Simulation summary

compound, case, functional, remark, "Ti 2p3/2 binding energy (referenced to the Fermi level, calibrated to one measured line) [eV]"
clean (001) face of TiSi₂ in the C54 structure, "surface Ti atom (bonded to 8 Si, and to Cl of the adsorbate; 0.1 Å above the adsorbate-free surface's top heavy atom; one of 2 alike) beside intact adsorbed MoOCl4, coverage 0.64 per nm²", r²SCAN ΔSCF on r²SCAN+rVV10 geometries, "its lab check passed, but had no case like this; the thin slab distorts; the surface is metastable, as it has a lower form; partly dissociated, with a bond stretched by over 18%; its calibration, in a metal, may not carry over; at best metastable, as a reacted form is lower; may include a change of magnetic state", 453.74